crystal & case & theory & remark & result \\
\hline
gaseous Ru(Me-amd) & name: (N,N'-dimethylacetamidinato)ruthenium & binary-encounter-Bethe (BEB) theory on G0W0 levels//ωB97X-D3(BJ) & not checked against measurements; a ground state's spin is unsure & total electron-impact ionization cross section at the peak 25.3 Å²; electron energy E_max at peak ionization cross section 70 eV \\
Ru(0001) with 0.25 ML of adsorbed I & - & PBEsol & the added element's arrangement is assumed & workfunction 4.03 eV \\